Calculated properties

CaYCuGa (F-43m, no. 216) was studied in r2SCAN meta-GGA, where its formation energy equals -0.36 eV/atom.

YNiBi (P63/mmc, no. 194) was studied in PET-OMat-S (machine-learned potential), where its formation energy equals -0.51 eV/atom.

Within r2SCAN meta-GGA, ordered Ga0.8In0.2As (I-4m2, no. 119) is found to have a formation energy of -0.43 eV/atom.

Hf2N2Se (Immm, no. 71) was studied in DFT (PBEsol), where its formation energy equals -1.74 eV/atom.

K2TiTeO6 (Fm-3m, no. 225) was studied in DFT (PBEsol), where its formation energy equals -2.00 eV/atom.

K2MgCdAs2 (P-4m2) was studied in DFT (PBEsol), where its formation energy equals -0.56 eV/atom.

K2AcSbTe4 (P2/m, no. 10) was studied in DFT (PBEsol), where its formation energy equals -0.95 eV/atom.

Within DFT (PBEsol), LaMo2Sn2C (P4/mmm, no. 123) is found to have a formation energy of -0.23 eV/atom.

Within PET-MAD-S 1.6 (machine-learned potential), Cu2PtIn (I4/mmm, no. 139) is found to have a formation energy of -0.22 eV/atom.

Within MACE-MPA-0 (machine-learned potential), ordered Ga2.5Al1.5N3As (P3m1, no. 156) is found to have a formation energy of -0.54 eV/atom.

TiCo2Al3 (P4/mmm, no. 123) was studied in vdW-DF-cx, where its formation energy equals -0.54 eV/atom.

TaNbGe (I4mm, no. 107) was studied in rVV10, where its formation energy equals -0.15 eV/atom.

K3AgC4N4 (R3c, no. 161) was studied in r2SCAN meta-GGA, where its formation energy equals -0.27 eV/atom.

Nb8V (I4/mmm) was studied in SevenNet-0 (machine-learned potential), where its formation energy equals 0.03 eV/atom.

Within PET-OMat-S (machine-learned potential), PtRu3 (Pm-3m, no. 221) is found to have a formation energy of 0.07 eV/atom.

Within MACE-MPA-0 (machine-learned potential), Y2Si3Al3 (Pmmm, no. 47) is found to have a formation energy of -0.33 eV/atom.

Within PET-MAD-S 1.6 (machine-learned potential), CsTlTiF6 (P312, no. 149) is found to have a formation energy of -3.25 eV/atom.

Within DFT (PBEsol), TiMo2Al (Ama2, no. 40) is found to have a formation energy of -0.26 eV/atom.

FeNiP (P4/nmm) was studied in DFT (PBEsol), where its formation energy equals -0.53 eV/atom.

IrSnS (P21/c, no. 14) was studied in HSE06 hybrid DFT, where its formation energy equals -0.56 eV/atom.

Within HSE06 hybrid DFT, Ba4Bi2O (I4/mmm, no. 139) is found to have a formation energy of -1.60 eV/atom.

Within PET-MAD-S 1.6 (machine-learned potential), SrCa3Ga2 (P4mm) is found to have a formation energy of -0.33 eV/atom.

Within WC, ordered In0.25Ga0.25Al0.5Sb0.75As0.25 (Cm, no. 8) (remark: doubtful: it includes the strain energy of another functional's geometry) is found to have a formation energy of -0.03 eV/atom.

Ag5Mg (R32) was studied in HSE06 hybrid DFT, where its formation energy equals -0.10 eV/atom.

Within DFT (PBEsol), Cs2TiF4Cl2 (C2/m, no. 12) is found to have a formation energy of -2.84 eV/atom.

HfPdGe (Pnma, no. 62) was studied in DFT (PBEsol), where its formation energy equals -0.90 eV/atom.

Ge4CuSSe4 (R3m, no. 160) was studied in MACE-MPA-0 (machine-learned potential), where its formation energy equals -0.20 eV/atom.

CdZn2In2O6 (R3m, no. 160) was studied in DFT-LDA (remark: doubtful: it includes the strain energy of another functional's geometry), where its formation energy equals -1.54 eV/atom.

Ca2AuMg (P4/mmm) was studied in r2SCAN meta-GGA, where its formation energy equals -0.38 eV/atom.

LaAlSe2 (P21/m, no. 11) was studied in N12 (remark: doubtful: it includes the strain energy of another functional's geometry), where its formation energy equals -1.22 eV/atom.

Within TM, Ti2PdN (R-3m, no. 166) is found to have a formation energy of -1.18 eV/atom.

Within r2SCAN meta-GGA, ordered Rh5Zn0.5Cd0.5 (I4/mmm, no. 139) is found to have a formation energy of -0.03 eV/atom.